DFT results

Ti9Nb (space group P-6m2), +1.5% uniaxial strain along [0001] by DFT-r2SCAN -> volume per atom 18 Å^3/atom
Cd5ZnO6 (space group P-3m1) by DFT-PBEsol -> volume per atom 13 Å^3/atom
tetragonal Cs₄LiFeBr₈ (space group P4/mmm, tetragonal), +1.5% equibiaxial strain in (001) by PET-OMat-S (machine-learned potential) -> volume per atom 49 Å^3/atom
tetragonal GeBi₂S₂Te₂ (space group I4̄m2, tetragonal), under an applied pressure of 4 GPa by DFT-PBEsol -> volume per atom 27 Å^3/atom
Mg4As2O9 (space group P-3), at 2 GPa by SevenNet-0 (machine-learned potential) -> volume per atom 10 Å^3/atom
monoclinic Al₆N₃PAs₂ (space group Cm, monoclinic), ε_[001] = -3%, uniaxial by revPBE+D3(BJ) -> volume per atom 15 Å^3/atom
HfTi2VO8 (space group P-4m2) by PET-OMat-S (machine-learned potential) -> volume per atom 12 Å^3/atom
Ag2InGaTe4 (space group Fmm2), +2.4% uniaxial strain along [010] by DFT (LDA) -> volume per atom 31 Å^3/atom
cubic GaPt₇ (space group Fm3̄m, cubic) by DFT-PBEsol -> volume per atom 15 Å^3/atom
HfAg5Sn2 (space group Pmm2), +2% biaxial strain in the (100) plane by DFT-r2SCAN -> volume per atom 20 Å^3/atom
Sc2AlN3 (space group P-3m1), P3m1 order with 17% unlike pairs by DFT-r2SCAN -> volume per atom 10 Å^3/atom
trigonal HfMoN (space group P3m1, trigonal) by DFT (LDA) -> volume per atom 13 Å^3/atom